monoclinic AlSc₂YN₄ (P2/m, no. 10) by SevenNet-l3i5 (machine-learned potential) -> bulk modulus 197 GPa
tetragonal TaVC₂ (P4/mmm, no. 123) by GGA-PBE -> bulk modulus 308 GPa
B1 AlN by GGA-PBE -> bulk modulus 251 GPa [observed: bulk modulus = 221 GPa (rock-salt, high-pressure phase, zero-pressure value, energy-dispersive XRD)]
monoclinic Al₂GaInO₆ (Cm, no. 8) by MACE-MPA-0 (machine-learned potential) -> bulk modulus 150 GPa
inverse perovskite InSc₃C by GGA-PBE -> bulk modulus 98 GPa
tetragonal SnZrLaKO₆ (I4/mmm, no. 139) by GGA-PBE -> bulk modulus 151 GPa
monoclinic Al₂GaN₂As (P2₁, no. 4) by MACE-MPA-0 (machine-learned potential) -> bulk modulus 124 GPa
orthorhombic Ga₂In₃P₅ (Imm2, no. 44) by PET-MAD-S 1.6 (machine-learned potential) -> bulk modulus 69 GPa
cubic HgCd₃Se₄ (P4̄3m, no. 215) by GGA-PBE -> bulk modulus 44 GPa
CuAu-type BiLi by GGA-PBE -> bulk modulus 36 GPa
monoclinic TiHfS₂Se₂ (P2/m, no. 10) by PBE+D3(BJ) -> bulk modulus 39 GPa
cubic AgAl₃ (Pm3̄m, no. 221) by GGA-PBE -> bulk modulus 82 GPa
monoclinic Al₄Ga₃InP₆As₂ (Cm, no. 8) by GFN1-xTB (tight binding) -> bulk modulus 69 GPa
trigonal Sc₆Ga₂BAl₃N₁₂ (P31m, no. 157) by SevenNet-0 (machine-learned potential) -> bulk modulus 153 GPa
cubic AlAuLaMg (F4̄3m, no. 216) by PET-OMat-S (machine-learned potential) -> bulk modulus 60 GPa
cubic In₄PN₃ (P4̄3m, no. 215) by PET-OMAD-S (machine-learned potential) -> bulk modulus 107 GPa